DFT results

Compound, Symmetry, Method, Result
Bi3B6O14, P1, DFT-r2SCAN, mean Bader basin volume (Bi) 17.8 Å³; mean Bader basin volume (B) 1.2 Å³; mean Bader basin volume (O) 13.1 Å³
Ba1 Ga1 Si1 Zn2, #107, DFT-r2SCAN, mean Bader basin volume (Ba) 25.1 Å³; mean Bader basin volume (Zn) 17.7 Å³; mean Bader basin volume (Ga) 21.2 Å³; mean Bader basin volume (Si) 23.8 Å³
F1 H3 O4 P1 Rb1, #33, DFT-r2SCAN, mean Bader basin volume (Rb) 26.2 Å³; mean Bader basin volume (H) 1.2 Å³; mean Bader basin volume (P) 2.9 Å³; mean Bader basin volume (O) 18.0 Å³; mean Bader basin volume (F) 19.4 Å³
Cu1 Ni1, #166, DFT-r2SCAN, mean Bader basin volume (Ni) 10.8 Å³; mean Bader basin volume (Cu) 11.0 Å³
Na6 O5 Sn1, #107, DFT-r2SCAN, mean Bader basin volume (Na) 8.6 Å³; mean Bader basin volume (Sn) 12.2 Å³; mean Bader basin volume (O) 18.6 Å³
Rh3 Sn4 Sr2 Zn1, #115, DFT-r2SCAN, mean Bader basin volume (Sr) 19.2 Å³; mean Bader basin volume (Rh) 24.6 Å³; mean Bader basin volume (Zn) 18.1 Å³; mean Bader basin volume (Sn) 24.0 Å³
Mg1 O12 S3 Zr1, #161, DFT-r2SCAN, mean Bader basin volume (Mg) 4.6 Å³; mean Bader basin volume (Zr) 10.2 Å³; mean Bader basin volume (S) 3.4 Å³; mean Bader basin volume (O) 16.6 Å³
TlZnGaCl4, P21/m, r2SCAN+rVV10, mean Bader basin volume (Tl) 30.9 Å³; mean Bader basin volume (Zn) 11.8 Å³; mean Bader basin volume (Ga) 24.9 Å³; mean Bader basin volume (Cl) 29.7 Å³
C9H7FeO4, P-1, r2SCAN+rVV10, mean Bader basin volume (Fe) 8.9 Å³; mean Bader basin volume (H) 6.0 Å³; mean Bader basin volume (C) 9.0 Å³; mean Bader basin volume (O) 17.7 Å³
Mo2 Ni3 O11 Se1, #2, r2SCAN+U, mean Bader basin volume (Ni) 8.7 Å³; mean Bader basin volume (Mo) 9.1 Å³; mean Bader basin volume (Se) 15.4 Å³; mean Bader basin volume (O) 12.8 Å³
K3 Pu1 S6 Sc2, #12, DFT-r2SCAN, mean Bader basin volume (K) 20.8 Å³; mean Bader basin volume (Sc) 10.5 Å³; mean Bader basin volume (Pu) 20.4 Å³; mean Bader basin volume (S) 31.6 Å³
Au1 Ca2 Pd3 Si4, #115, DFT-r2SCAN, mean Bader basin volume (Ca) 13.2 Å³; mean Bader basin volume (Pd) 20.2 Å³; mean Bader basin volume (Au) 23.1 Å³; mean Bader basin volume (Si) 16.8 Å³
Ti4Nb3Sn, P4/mmm, DFT-r2SCAN, mean Bader basin volume (Ti) 12.5 Å³; mean Bader basin volume (Nb) 22.1 Å³; mean Bader basin volume (Sn) 26.3 Å³
TaV2Se6, C2/m, r2SCAN+rVV10, mean Bader basin volume (Ta) 13.1 Å³; mean Bader basin volume (V) 10.0 Å³; mean Bader basin volume (Se) 27.6 Å³
Ba1 Pd2 Si1, #194, DFT-r2SCAN, mean Bader basin volume (Ba) 27.9 Å³; mean Bader basin volume (Pd) 21.9 Å³; mean Bader basin volume (Si) 19.3 Å³
Ag1 Pd2 S4, #227, DFT-r2SCAN, mean Bader basin volume (Ag) 21.7 Å³; mean Bader basin volume (Pd) 14.6 Å³; mean Bader basin volume (S) 21.0 Å³
Pd1 Ta1 Ti3, #12, DFT-r2SCAN, mean Bader basin volume (Ti) 13.2 Å³; mean Bader basin volume (Ta) 21.3 Å³; mean Bader basin volume (Pd) 22.0 Å³
Ca6 Cu3 Ge5, #8, DFT-r2SCAN, mean Bader basin volume (Ca) 14.6 Å³; mean Bader basin volume (Cu) 20.3 Å³; mean Bader basin volume (Ge) 31.9 Å³
K2 Np1 Sc2 Se6, #12, r2SCAN+rVV10, mean Bader basin volume (K) 22.0 Å³; mean Bader basin volume (Sc) 10.9 Å³; mean Bader basin volume (Np) 20.0 Å³; mean Bader basin volume (Se) 37.4 Å³
Al2 Cr4 Se9, #165, DFT-r2SCAN, mean Bader basin volume (Al) 5.6 Å³; mean Bader basin volume (Cr) 10.9 Å³; mean Bader basin volume (Se) 27.6 Å³
Ag1 C1 N1, #160, r2SCAN+rVV10, mean Bader basin volume (Ag) 22.4 Å³; mean Bader basin volume (C) 10.9 Å³; mean Bader basin volume (N) 16.9 Å³
P1 Sn2 Ti6, #189, DFT-r2SCAN, mean Bader basin volume (Ti) 12.8 Å³; mean Bader basin volume (Sn) 29.3 Å³; mean Bader basin volume (P) 22.1 Å³
Cl2 Nd2 O7 Ta2, #12, DFT-r2SCAN, mean Bader basin volume (Nd) 16.0 Å³; mean Bader basin volume (Ta) 9.3 Å³; mean Bader basin volume (O) 13.0 Å³; mean Bader basin volume (Cl) 25.0 Å³
HoTaO4, P2/c, DFT-r2SCAN, mean Bader basin volume (Ho) 12.4 Å³; mean Bader basin volume (Ta) 9.4 Å³; mean Bader basin volume (O) 12.7 Å³
Ga4 La1 Na1 S8, #70, DFT-r2SCAN, mean Bader basin volume (Na) 10.2 Å³; mean Bader basin volume (La) 21.5 Å³; mean Bader basin volume (Ga) 12.3 Å³; mean Bader basin volume (S) 29.4 Å³
Bi2 Mg1 O5, #63, DFT-r2SCAN, mean Bader basin volume (Bi) 16.2 Å³; mean Bader basin volume (Mg) 5.2 Å³; mean Bader basin volume (O) 16.9 Å³
C12H12N2OS, #4, r2SCAN+rVV10, mean Bader basin volume (C) 9.5 Å³; mean Bader basin volume (H) 6.1 Å³; mean Bader basin volume (O) 13.3 Å³; mean Bader basin volume (N) 14.3 Å³; mean Bader basin volume (S) 34.1 Å³
Ag3 Cu2 Pd2, #65, DFT-r2SCAN, mean Bader basin volume (Pd) 16.6 Å³; mean Bader basin volume (Cu) 11.5 Å³; mean Bader basin volume (Ag) 16.2 Å³
Mg3 Pt2 Rh1, #123, DFT-r2SCAN, mean Bader basin volume (Mg) 5.0 Å³; mean Bader basin volume (Rh) 24.1 Å³; mean Bader basin volume (Pt) 25.8 Å³
Na2Ca2F7, P-4m2, DFT-r2SCAN, mean Bader basin volume (Na) 8.3 Å³; mean Bader basin volume (Ca) 11.6 Å³; mean Bader basin volume (F) 15.6 Å³
Ni7Ir, Fm-3m, DFT-r2SCAN, mean Bader basin volume (Ni) 10.5 Å³; mean Bader basin volume (Ir) 15.9 Å³
S4 Si1 Y5, #87, DFT-r2SCAN, mean Bader basin volume (Y) 15.4 Å³; mean Bader basin volume (Si) 32.4 Å³; mean Bader basin volume (S) 27.6 Å³